- monoclinic Ni2 Pu1 Rb2 S4 in #12: r2SCAN occupied Pu 5f band centre relative to E_F -0.99 eV, S 3p electron count per atom (filled states) 4.8, occupied S 3p band centre relative to E_F -3.65 eV